crystal & symmetry & system & theory & remark & electron affinity [eV] \\
\hline
tetragonal GaAl4P5 & I-4, #82 & (100) surface, 17.3 Å film & MS2 & - & 4.60 \\
rhombohedral InGaO2 & R3m, #160 & nanosheet, 2 layers & PBE+D3(BJ) & doubtful & 5.46 \\
antifluorite lithium sulfide & Fm-3m, #225 & (110) surface, 10.1 Å film & PBE & - & 1.97 \\
monoclinic In4Se3S & Pm, #6 & nanosheet, 2 layers & HSE06@PBE & doubtful & 4.26 \\